OH- and H-passivated Si(100)-2×1 (one of each per dimer, OH lining one side of the row and H the other), O atom (bonded to Mo; one of 2 alike) of intact adsorbed MoO2Cl2, surface coverage 0.85 nm⁻²
functional: r2SCAN ΔSCF on r2SCAN+rVV10 geometries
remark: not checked against measurements; at best metastable, as a reacted form is lower; less sure, as electrons probably drifted into a level that the hole pulls down
core-level O 1s binding-energy shift (relative to O bonded to Mo in gaseous MoO2Cl2): -3.21 eV
final-state (screening) part of the O 1s shift (relative to O bonded to Mo in gaseous MoO2Cl2): -2.59 eV

SiO adsorbed on Al-terminated γ-TiAl(110)
functional: RPBE//rev-vdW-DF2
remark: the same calculation in rev-vdW-DF2 missed its lab check on binding energies; some starts fell apart, so it may be short-lived
harmonic free energy of adsorption at 10 Pa (200 °C): -1.05 eV
harmonic free energy of adsorption at 10 Pa (300 °C): -0.80 eV
harmonic free energy of adsorption at 10 Pa (400 °C): -0.56 eV

interstitial O2 molecule in amorphous In-Ga-Zn oxide (In:Ga:Zn = 3:2:1), void-edge site that at charge 0 holds triplet O2 bound end-on to Zn, O–Zn = 2.36 Å, distal O not bonded to a metal, Fermi energy at the conduction band bottom, O2 gas as reference
functional: HSE06 (relaxed in HSE06)
remark: a learned potential made the glass; not checked against measurements, and a related check on crystals missed; without dispersion; one site in one model
formation energy (charge 0): 1.29 eV
formation energy (charge -1): 0.68 eV
formation energy (charge -2): 0.11 eV

a-Si3N4 with 4.3 NH2/nm² and 4.3 NH/nm², etch step (*N)3Si(NH2) + HF(g) → (*N)2SiF(NH2) + *NH (HF breaking the Si-N back bond), Si site with initial Si-N bond lengths of 1.73, 1.73, 1.79 and 1.79 Å, cleavage of the 1.79 Å bond, 1.16 nm² surface cell
functional: rev-vdW-DF2//r2SCAN+rVV10
remark: not checked against measurements; one patch of a glass that a learned potential made; one site of one small amorphous model; the surface is metastable, as it has a lower form
adsorption energy before reaction (negative if bound): -0.73 eV
reaction energy (from the separated reactants to the product, at the best site found): -1.90 eV

GaN, Ga vacancy defect adjacent to a H interstitial defect, charge -2, Cs symmetry, local vibrational mode: the highest of 4, mainly a stretch of N-H
functional: r2SCAN
share of the mode's kinetic energy (on the defect's H): 0.93
share of the mode's kinetic energy (on an N 1.03 Å from the defect's H): 0.07
angle of the motion from the c axis (for the defect's H): 71 degrees

gas-phase dissociative ionization e⁻ + Sn(nBu)Cl2 → Sn(nBu)Cl⁺ + Cl + 2 e⁻
functional: B2GP-PLYP-D3(BJ)//ωB97X-D3(BJ)
remark: not checked against measurements
thermochemical threshold energy at 0 K: 10.40 eV

gas-phase dissociative electron attachment e⁻ + GaH(OEt) → GaH + OEt⁻
functional: PBE0-D3(BJ)//ωB97X-D3(BJ)
remark: not checked against measurements
thermochemical threshold energy at 0 K: 0.78 eV

amorphous mixed oxide of indium, gallium and zinc in the atomic proportions 3:1:2, Zn atom (neighbours O at 1.90, 1.93, 1.98 and 2.00 Å; nearest metal In at 2.74 Å; 3.99 Å from the defect) at interstitial H (charge +1; as a hydroxyl; nearest metals In at 2.6 Å, In at 2.6 Å, In at 2.7 Å, Ga at 2.8 Å and Ga at 2.9 Å)
functional: HSE06 on r2SCAN geometries
remark: such values missed their lab check; a learned potential made the glass
quadrupole coupling C_Q of ⁶⁷Zn: -20.7 MHz
field-gradient asymmetry η: 0.28

bare α-Al2O3(0001), ligand transfer O* + COCl2 → O-COCl* + Cl*, which hands Cl to a top Al atom (originally bonded to 3 O), 1.37 nm² cell
functional: HSE06-D3(BJ)//r2SCAN+rVV10
remark: not checked against measurements
adsorption energy before reaction (negative if bound): -1.05 eV
reaction energy (from the separated reactants to the product): -2.44 eV
reaction energy (from the separated reactants to the product, at the best site found): -2.52 eV

ZnO, Zn-site Ti adjacent to a Zn vacancy defect, in the lowest-lying minimum on its diffusion path
functional: PBEsol
remark: a rival form or path lies close; not checked against measurements
relaxation volume (charge 0): 2.4 Å³

single Y atom on free-standing monolayer 1H-MoS2 with a single Mo vacancy
functional: RPBE on r2SCAN+rVV10 geometries
remark: the same calculation in r2SCAN+rVV10 missed its lab check
binding energy (at its deepest site, against the free atom, positive if bound): 9.29 eV
energy relative to the free atom (at the transition state for passing through): -6.11 eV
energy relative to an adatom on the pristine sheet (at its deepest site): -7.50 eV
energy relative to an adatom on the pristine sheet (at the transition state for passing through): -4.31 eV

elementary step CH2CHOH* + * → CH2COH* + H* on Rh(111)
functional: r2SCAN+rVV10//rev-vdW-DF2
remark: the same calculation in rev-vdW-DF2 missed its lab check; the slab's lower magnetic state isn't used
activation barrier from the adsorbed reactant: 0.40 eV
energy of the transition state relative to the gas-phase reactant: -1.21 eV

cleavage of SiClCH3* into CH3* and SiCl* on IrSi(011) terminated by Si (axis convention b < a < c)
functional: r2SCAN+rVV10//rev-vdW-DF2
remark: the same calculation in rev-vdW-DF2 missed its lab check
activation barrier from the adsorbed reactant: 0.97 eV

Bi2Pt3S2 (I213), r2SCAN-relaxed structure
functional: r2SCAN + Boltzmann transport with a constant mean free path
remark: this method missed its lab check; the bands' parts of the mean Hall coefficient nearly cancel, so unequal scattering could change even its sign
apparent carrier density from the size of the mean Hall coefficient at 295 K: 4.59 ×10²² cm⁻³
Hall mobility at 295 K per nm of mean free path: 0.378 cm²/(V s)

graphite(0001), one impact of a neutral 14 eV Ar atom, incident at 45° from the normal, on a line that passes 1.26 Å from C at the top and 0.43 Å from C at the top, slab at 0 K, depths below the host's highest atom, negative above it
functional: r2SCAN molecular dynamics
remark: one trajectory, not a mean
kinetic energy of the projectile (at 1.3 fs): 14.03 eV
kinetic energy of the projectile (at 9.2 fs): 13.92 eV
kinetic energy of the projectile (at 17.2 fs): 13.22 eV
kinetic energy of the projectile (at 25.6 fs): 10.90 eV
kinetic energy of the projectile (at 33.1 fs): 8.03 eV
kinetic energy of the projectile (at 35.2 fs): 7.42 eV

RuAl(110) (clean surface), surface Ru atom (bonded to 6 Al and 4 Ru, and to Al of the adsorbate; level with the adsorbate-free surface's top heavy atom) beside reacted AlMe2(OiPr) (split into C4H10AlO (on Al and Ru) and CH3 (on Ru)), surface coverage 1.00 nm⁻²
functional: r2SCAN+rVV10
remark: other products may be lower
shortest bond length Ru-Al: 2.54 Å
longest bond length Ru-Al: 2.65 Å
shortest bond length Ru-Ru: 2.90 Å
longest bond length Ru-Ru: 3.12 Å
bond length Ru-Al (to the adsorbate): 2.53 Å